Formula  Symmetry  Case  Functional  Remark  Result
first-order saddle point for formation of Rh(CO)2 and HCl from RhCl(CO)2 and atomic H via gas-phase abstraction  -  on the doublet surface  ωB97X-D3(BJ)  -  breaking Rh–Cl bond length 2.55 Å; Mayer bond order of the scissile rhodium–chlorine bond 0.33; forming H–Cl bond length 1.31 Å; Mayer bond order of the developing hydrogen–chlorine bond 0.88
the reaction CNH* → CN* + H* on N/Ti-terminated TiN(100)  -  -  rev-vdW-DF2  -  TS N···H distance (bond cleavage) 1.20 Å; TS imaginary mode frequency with a frozen slab (absolute value) 642 1/cm; net QTAIM charge on the adsorbate in the transition state -0.21 e; ZPE correction to E_a,fwd -0.22 eV
gas-phase dissociative electron attachment e⁻ + Si(tBu)F2 → SiF2⁻ + tBu  -  -  ωB97M-V//ωB97X-D3(BJ)  not checked against measurements  thermochemical threshold at 0 K 1.03 eV
a single Cu adatom on Ru(0001) with Mn in a quarter of its top layer  -  -  r2SCAN+rVV10  not checked against measurements; the added element's arrangement is assumed  adatom migration barrier for hopping in the most favorable direction 0.354 eV
gas-phase reaction Ge(NH2)4 → Ge(NH2)3 + NH2  -  -  ωB97M-V//PBE0-D3(BJ)  not checked against measurements  bond-breaking enthalpy at 298 K 367.3 kJ/mol; reaction free energy at 298 K and 1 bar 314 kJ/mol; reaction free energy at 500 K and 1 bar 278 kJ/mol; reaction free energy at 700 K and 1 bar 242 kJ/mol
hydroxylated (101) surface of α-cristobalite SiO2, 4.9 OH nm⁻², all single silanols  -  reaction O-Hf(C5H5)(NMe2)2* + H2O → O-Hf(NMe2)2(OH)* + CpH (co-reactant's ligand exchange; following O-H* + HfCp(NMe2)3 → O-Hf(C5H5)(NMe2)2* + HNMe2; the grafted Hf is bonded to one O of the surface), in-plane supercell area 1.63 nm²  transition-state theory on r2SCAN+rVV10  this method missed its lab check on barriers; a higher saddle may lie on the way  log10 of the gas-surface reaction rate in s⁻¹ per free site at a reactant gas pressure of 1 Torr and 100 °C -0.2; log10 of the gas-surface reaction rate in s⁻¹ per free site at a reactant gas pressure of 1 Torr and 200 °C 0.4; log10 of the gas-surface reaction rate in s⁻¹ per free site at a reactant gas pressure of 1 Torr and 300 °C 0.8; log10 of the gas-surface reaction rate in s⁻¹ per free site at a reactant gas pressure of 1 Torr and 400 °C 1.1; lg(k/s⁻¹), adsorbed state → TS, at 100 °C 1.1; lg(k/s⁻¹), adsorbed state → TS, at 200 °C 3.6
Si2N2O  Cmc21  F on O's site next to a vacancy of N, charge -1, spin 1/2, about C1 symmetry, nucleus: F with 1 Si at 1.68 Å, part of the defect, 1.68 Å from the atom with the most spin  PBEsol on HSE06 geometries  in a test radical the isotropic part was over 25% off the all-electron value  a_iso(¹⁹F) 95.1 MHz; b(¹⁹F) in A∥ = a + 2b 23.2 MHz
zinc-blende SiGe  -  copper in an interstitial position (Cu_i), an ordered alloy, charge 0, spin 1/2, about Td symmetry, nucleus: Si with 4 Ge at 2.40 Å, 9.9 Å from the atom with the most spin, mean of 12 alike  HSE06  probably depends on the cell's size; the isotropic part lacks core polarization  ²⁹Si isotropic hyperfine coupling constant -4.07 MHz; anisotropic ²⁹Si hyperfine constant b (A∥ = a + 2b) -0.39 MHz
NH2/H-terminated Si(100)-(2×1) (one of each per dimer, all NH2 on the same side of the dimer row)  -  band of the bend of SiH bonded to three Si (2 modes per cell) at the reacting site after the step N-H* + SiMe3(NMe2) → N-SiMe3* + HNMe2, 1.2 nm² per periodic cell  rev-vdW-DF2  not checked against measurements; the product may have lower forms  I_IR per cell (E ⊥ surface) 0.2 km/mol
ZnInGaO4  R3m  Sb on Ga's site, ordered model, neutral, 1e20 defects/cm³, averaged over directions  PBEsol (partly with r2SCAN force constants) + T-matrix and Boltzmann transport  the same calculation in r2SCAN missed its lab check; the real, disordered material conducts heat much less well; probably a little high, from the phonon mesh  reduction in lattice thermal conductivity at room temperature 32 %; extra thermal resistivity at room temperature 20 m K/kW
sapphire (Al2O3)  -  germanium substitutional on aluminum (GeAl), charge 0, spin 1/2, about C3 symmetry, nucleus: Al with 6 O at 1.84 to 1.98 Å, 2.85 Å from the atom with the most spin, mean of 3 alike  HSE06  this charge is never the stable one; the isotropic part lacks core polarization  ²⁷Al principal hyperfine constant A_ii (smallest in magnitude) -3.40 MHz; intermediate-magnitude principal value of the ²⁷Al hyperfine tensor -4.65 MHz; ²⁷Al principal hyperfine constant A_ii (largest in magnitude) -4.90 MHz
HNMe2 adsorbed on a free monolayer of WSe2  -  not dissociated, surface concentration 0.66E14 cm-2  r2SCAN+rVV10  -  q_ads (Bader, net) 0.02 e; vacuum level shift upon adsorption -0.33 eV
amorphous In-Ga-Zn-O (In:Ga:Zn = 1:1:2)  -  O atom (bonded to 2 In, 1 Ga and 1 Zn at 1.90 to 2.27 Å), defect-free, melt-quenched sample 5  r2SCAN with semicore states  such values missed their lab check; a learned potential made the glass  ¹⁷O quadrupolar coupling constant C_Q 2.82 MHz
glassy Si4O5N2  -  one NO molecule  r2SCAN on r2SCAN+rVV10 geometries  not checked against measurements; a learned potential made the glass; the search can miss sites where the gas takes an electron or reacts; in some cells a structure isn't fully relaxed  solution energy E_sol at the lowest-energy site (gas-phase reference, negative = bound, median over 5 simulation cells) -0.04 eV
zinc cluster containing 2 atoms, supported on tungsten(110)  -  most stable three-dimensional or standing geometry  r2SCAN+rVV10  -  minimum Zn–Zn distance within the cluster 2.45 Å; shortest distance to a surface W atom 2.58 Å; overall charge state of the cluster from Bader charge analysis 0.06 e; net Hirshfeld spin moment of the cluster 0.0 μ_B; adhesion energy from a single-point free-cluster reference at the supported geometry (positive if bound) 2.74 eV
PhSH adsorbed on Mo(110), with half a layer of O in threefold hollows (2×1)  -  not dissociated, surface concentration 0.89E14 cm-2  r2SCAN+rVV10  -  shortest bond from adsorbate S to surface Mo 2.63 Å; maximum adsorption-induced S–C bond length change 0.020 Å; maximum adsorption-induced S–H bond length change 0.010 Å